MgZnSi₂N₄ [Pc, monoclinic], neutral magnesium vacancy (V_{Mg}), periodic cell with 32 atoms by HSE06 hybrid DFT → calculated largest gap near EF 3.584 eV, calculated energy of the lowest unoccupied state relative to the highest occupied state 0.192 eV, net spin magnetisation per cell 2 Bohr magnetons, highest spin moment of any atom 0.467 Bohr magnetons
InAl₄Sb₅ [Cm, monoclinic], neutral aluminum vacancy (V_{Al}) (site 3 of 4), periodic cell with 30 atoms by DFT (PBEsol) (remark: doubtful) → net spin magnetisation per cell 0.214 Bohr magnetons, highest spin moment of any atom 0.026 Bohr magnetons
HfGe₂SiO₈ [P2/m, monoclinic] by DFT (PBEsol) → volume 10 Å³ per atom
HfS₃, arsenic dopant on a sulfur site (As_{S}) (4-fold site) in a sheet, with 16.7% arsenic by SCAN (remark: doubtful) → E_vac − EF 5.6 eV